{"formula": "In-Ga-Zn oxide (amorphous, 4:2:3 metal atomic ratio)", "case": "O atom (neighbours In at 2.08 Å (which has 4 O), In at 2.09 Å (5 O), In at 2.21 Å (6 O); 2.28 Å from the defect) at an O vacancy (charge +2; the missing O was bonded to 4 In; nearest metals In at 2.3 Å, In at 2.3 Å, In at 2.6 Å, In at 2.6 Å and In at 3.3 Å)", "xc": "r2SCAN meta-GGA", "remark": "such values missed their lab check; a learned potential made the glass", "¹⁷O quadrupolar coupling constant C_Q [MHz]": 5.34, "quadrupolar asymmetry parameter ηQ": 0.73}
{"formula": "In-Ga-Zn oxide (amorphous, 3:1:2 metal atomic ratio)", "case": "In atom (bonded to 6 O; 2.57 Å from the defect) at interstitial H (charge +1; as a hydroxyl; nearest metals Zn at 2.3 Å, Zn at 2.3 Å, Zn at 2.5 Å, In at 2.6 Å and In at 2.7 Å)", "xc": "r2SCAN meta-GGA", "remark": "not checked against measurements; a learned potential made the glass; without the cell's charged background, about 0.2 eV higher per unit of positive charge; with the core hole its sign may differ", "In 1s binding energy shift without final-state effects, relative to the In average in the defect-free film [eV]": -0.13, "defect-induced initial-state shift in the In 1s binding energy of the same atom [eV]": -0.34}
{"formula": "Si–N bond-breaking reaction between H₂PO₄⁻ and a cluster mimicking silicon nitride (SiF₃-N(SiH₃)₂) under aqueous conditions", "case": "3 additional explicit water molecules, 1 M etchant, associative mechanism", "xc": "r²SCAN-D4/SMD//B3LYP-D4", "remark": "this method missed its lab check; another path, with a much lower barrier, may be taken instead; ωB97M-V's Si-N barriers are far below those from measured etch rates", "ΔG‡ at 25 °C (maximum rise in G from the reactants or any prior minimum) [kJ/mol]": 35.8, "log10 of the pseudo-first-order Eyring rate constant per bond in s⁻¹ at 25 °C and 1 mol/L etchant": 6.5}
{"formula": "gas-phase dissociative ionization e⁻ + Nb(OMe)2 → Nb(OMe)⁺ + OCH3 + 2 e⁻", "xc": "PBE0-D3(BJ)//ωB97X-D3(BJ)", "remark": "not checked against measurements", "thermochemical threshold Eth(0 K) [eV]": 11.16}
{"formula": "HfO₂:La,Ge (P21/c monoclinic), La on 12.5% and Ge on 6.25% of cation sites, compensating vacancies on 3.12% of O sites", "case": "σ = 0, single SQS configuration, Hf₂₆La₄Ge₂O₆₂", "xc": "HSE06 on r²SCAN+rVV10 geometries", "remark": "not checked against measurements; the polar phase is strongly distorted; the monoclinic phase is strongly distorted", "ΔE_HOMO relative to the polar Pca2_1 phase, aligned at the anions [eV]": -0.03, "ΔE_CBM vs polar Pca21 phase (anion alignment) [eV]": -0.35}
{"formula": "aqueous conversion of [Cu(C2H4N4)(H2O)5]²⁺ (octahedral, doublet, ligand bound by 1 ring N, protonated at ring N) to [Cu(C2H4N4)(H2O)4]²⁺ (square pyramidal, doublet, ligand bound by 1 ring N, protonated at ring N)", "case": "balanced by liquid water; ligand, in any protonation state: 3-amino-1,2,4-triazole", "xc": "ωB97M-V/SMD//B3LYP-D4 with no outer waters", "remark": "not checked against measurements", "standard Gibbs free energy change at 25 °C [kJ/mol]": 8.9}
{"formula": "the gas-phase dissociation CH2NHMe⁺ → NHMe + CH2⁺", "case": "parent molecule: methylaminomethyl radical", "xc": "ωB97M-V//ωB97X-D3(BJ)", "remark": "not checked against measurements", "energy change on dissociation at 0 K [eV]": 8.74}
{"formula": "bare molybdenum(110)", "case": "tricarbonyl(trimethylenemethane)ruthenium adsorbed on a full inhibitor layer of (dimethylamino)trimethylsilane (bound by SiMe3(NMe2) → SiC5H14N* + ½ H2; 2.0 per nm²), less one molecule per cell,, 1.54 nm² of surface per supercell", "xc": "rev-vdW-DF2//r²SCAN+rVV10", "remark": "not checked against measurements; the adsorbed molecule has taken so much charge that it has all but reacted", "adsorption energy for molecular (undissociated) adsorption, negative if favorable [eV]": -5.05}